LDA predicts that a substitutional Au impurity at the Hg site (Au_Hg) (site 1 of 3) in Hg3Cd3Se2Te4 (space group P1) (1 out of 6) (remark: doubtful: it includes the strain energy of another functional's geometry) has a substitution energy E_sub of 0.59 eV. r²SCAN gives Te substituting for Cl in monoclinic KO3Cl (space group P21/m) (1 in 8) (remark: doubtful) a substitution energy E_sub of -1.36 eV. GGA-PBEsol gives a substitutional Cu impurity at the Zn site (Cu_Zn) (site 2 of 2) in Zn4MgO5 (space group I4/mmm) (1 out of 20) a substitution energy E_sub of 2.21 eV. GGA-PBEsol predicts that O substituting for N in wurtzite InN (space group P63mc) (1 in 18) has a substitution energy E_sub of -2.44 eV. PET-OMat-S (machine-learned potential) predicts that Na substituting for Ca in Ca3NbO4 (space group Pm-3m) (1 in 12) has a substitution energy E_sub of 1.16 eV. r2SCAN+D4 gives a substitutional Ag impurity at the Cd site (Ag_Cd) in Zn3CdSO3 (space group Pm) ((001) biaxial strain ε∥ = +1.5% (ordered-cell indexing), 1 of 4 sublattice sites) (remark: doubtful: it includes the strain energy of another functional's geometry) a substitution energy E_sub of 2.55 eV. SevenNet-l3i5+D3(BJ) (machine-learned potential) gives a substitutional Si impurity at the P site (Si_P) (site 3 of 3) in Al4In3P3As4 (space group R3m) (1 out of 12) a substitution energy E_sub of 1.51 eV. AM05 predicts that Pd substituting for Cu in theta-Al2Cu (space group I4/mcm) (1 in 8) (remark: doubtful: it includes the strain energy of another functional's geometry) has a substitution energy E_sub of -1.09 eV.